Simulation summary

At the HSE06 hybrid DFT level, La on Zr's site next to W on Hf's site in HfZrO4 (Pc) (an ordered alloy) (remark: La_Zr–W_Hf(-7) may not be converged; some electrons of La_Zr–W_Hf(-7) may be the host's own; the host may rearrange around La_Zr–W_Hf(-7)) shows a μ_spin(q = -7) of 0 μB. According to HSE06 hybrid DFT, Si on Ga's site next to Zn on Ga's site in beta-Ga2O3 (C2/m) has a μ_spin(q = +1) of 1 μB and a μ_spin(q = 0) of 0 μB. At the HSE06 hybrid DFT level, an Y vacancy defect neighboring a N dopant on an O site (Vac_Y–N_O) in cubic yttrium oxide (remark: N_O–v_Y(-4) may not be converged) shows a μ_spin(q = -4) of 0 μB. At the HSE06 hybrid DFT level, H at an interstitial site neighboring a P substitutional (Hᵢ–P_Si) in diamond cubic silicon (Fd3̄m) shows a μ_spin(q = +2) of 0 μB and a μ_spin(q = 0) of 0 μB. At the HSE06 hybrid DFT level, a Ga vacancy defect neighboring a Ca dopant on a Ga site (Vac_Ga–Ca_Ga) in hexagonal gallium nitride (remark: the host may rearrange around Ca_Ga–v_Ga(0); Ca_Ga–v_Ga can rearrange into a lower defect) shows a μ_spin(q = 0) of 0 μB. According to HSE06 hybrid DFT, a native C interstitial neighboring a Si antisite on the C site (Cᵢ–Si_C) in 4H-silicon carbide (remark: Si_C–C_i(+4) has rearranged away from the named sites; Si_C–C_i(+4) may not be converged) has a μ_spin(q = +4) of 0 μB. According to HSE06 hybrid DFT, an As vacancy defect neighboring a Si dopant on an As site (Vac_As–Si_As) in cubic boron arsenide (F4̄3m) (remark: Si_As–v_As(-1) can rearrange into a lower defect) has a μ_spin(q = -1) of 1 μB. At the HSE06 hybrid DFT level, Nb on Zr's site next to interstitial F in monoclinic ZrO2 (P21/c) (remark: Nb_Zr–F_i(+2) can rearrange into a lower defect; Nb_Zr–F_i(+2) is lower with its parts further apart; Nb_Zr–F_i can rearrange into a lower defect; the host may rearrange around Nb_Zr–F_i(+2)) shows a μ_spin(q = +2) of 2 μB. At the HSE06 hybrid DFT level, Cl on O's site next to F on O's site in alpha-Al2O3 (R-3c) shows a μ_spin(q = +2) of 0 μB, a μ_spin(q = 0) of 0 μB and a μ_spin(q = -2) of 0 μB. According to HSE06 hybrid DFT, a P vacancy defect neighboring a S dopant on a P site (Vac_P–S_P) in zinc blende gallium phosphide (F4̄3m) (remark: the host may rearrange around S_P–v_P(0); S_P–v_P can rearrange into a lower defect) has a μ_spin(q = 0) of 0 μB. At the HSE06 hybrid DFT level, O at an interstitial site neighboring a B dopant on a Si site (Oᵢ–B_Si) in beta-silicon nitride (P6₃/m) (remark: B_Si–O_i can rearrange into a lower defect) shows a μ_spin(q = -1) of 0 μB. According to HSE06 hybrid DFT, O vacancy in Si2N2O (Cmc21) has a μ_spin(q = +2) of 0 μB, a μ_spin(q = 0) of 0 μB, a μ_spin(q = -1) of 1 μB and a μ_spin(q = -2) of 0 μB.